crystal & symmetry & system & method & remark & defect–dislocation binding energy at EF = EV + 0.23 eV, positive for attraction [eV] & defect–dislocation binding energy at EF = EV + 0.93 eV, positive for attraction [eV] \\
\hline
Si & Fd3̄m & Ga on Si's site at the Lomer edge dislocation, Burgers vector 1/2⟨110⟩, line along ⟨110⟩, glide plane (001), core structure: 5/7 ring, one defect per 15.4 Å of line & HSE06 on r2SCAN geometries & the same calculation in r2SCAN missed its lab check; the crystal between the cell's cores is strongly sheared & 0.84 & 0.84 \\